[PET-MAD-S 1.6+D3(BJ) (machine-learned potential)] TiSnS4 [P2221], neutral S-on-Sn antisite, 24-atom cell, from the pure elements: formation enthalpy = 2.10 eV
[DFT (PBEsol)] MgTaPt2, (110) film, about 12 Å thick: work function φ = 4.51 eV
[r2SCAN meta-GGA] MoGeSi [P4/mmm], Pb substituting for Mo (next to 8 Ge and 2 Si), 1 in 8: electronic DOS in a window of about ±0.4 eV centered on the Fermi energy = 0.333 states/eV per atom
[r2SCAN meta-GGA] Mn₄AuC₂As [P-6m2], substitutional iron on the manganese site (site 1 of 2), substitution level 1/16: electronic DOS in a window of about ±0.4 eV centered on the Fermi energy = 0.437 states/eV per atom, spin polarization ratio near the Fermi energy = -15.58 %, net spin magnetic moment per cell = 39.47 μ_B, maximum local spin moment = 2.807 μ_B
[mBEEF] BaInGa2Ge [C2], (100) surface, 4.8 Å film (remark: doubtful: it includes the strain energy of another functional's geometry): E_surf = 0.51 J m-2
[HSE06 hybrid DFT] TlCoF₆ [R-3], substitutional iridium on the cobalt site, substitution level 1/4: electronic DOS in a window of about ±0.4 eV centered on the Fermi energy = 0.142 states/eV per atom, spin polarization ratio near the Fermi energy = -100 %, net spin magnetic moment per cell = 12 μ_B, maximum local spin moment = 3.218 μ_B
[DFT-LDA] TiSiC₂ [P3m1], substitutional boron on the silicon site, substitution level 1/9 (remark: doubtful): net spin magnetic moment per cell = 0.000 μ_B, maximum local spin moment = 0.000 μ_B
[r2SCAN meta-GGA] ordered Ga₀.₄Al₀.₆As₀.₄Sb₀.₆(11-20) slab [R3m], film 6.3 angstroms in thickness: calculated smallest direct gap = 0.453 eV
[SevenNet-0 (machine-learned potential)] Ti₂Co₂In [P4/mbm]: bulk elastic modulus = 132 GPa
[PBEsol+D3(BJ)] Ag₂AlBSe₄ [I-4] (remark: doubtful): hole effective mass (harmonic mean over directions) = 0.703 m_0
[rev-vdW-DF2] Pb₂GeBr₆ [P-31m]: V/N = 33.5 A^3/atom
[HSE12s] chalcopyrite zinc germanium arsenide [I-42d], substitutional tellurium on the zinc site, substitution level 1/8: calculated widest gap in the density of states around E_F = 0.617 eV, calculated gap between the highest occupied and lowest unoccupied levels = 0.617 eV [experimental value: undoped ZnGeAs2 (chalcopyrite, I-42d): band gap = 1.15 eV (at Γ)]
[r2SCAN+D4] Cs₂Cd₂OSe₂(0 1 0) slab [C2/m], film 8.7 angstroms in thickness: electron affinity χ = 2.44 eV
[HSE06 hybrid DFT] PbCuF₄ [C2/m]: calculated energy band gap = 4.02 eV
[SCAN+rVV10] Rb₂PbTe₂ [Ibam], neutral lead-site vacancy, 30-atom host supercell: net spin magnetic moment per cell = 1.999 μ_B, maximum local spin moment = 0.121 μ_B
[r2SCAN+D3(BJ)-ATM] InGa₄Al₂As₇ [R3m], neutral arsenic-site vacancy (site 3 of 7), pure-element reservoirs, 42-atom supercell (remark: doubtful: it includes the strain energy of another functional's geometry): formation enthalpy = 4.61 eV